Calculated properties

With PW91, we obtain for tetragonal Li₃Ag (space group I4/mmm) a ΔE_f of -0.18 eV/atom.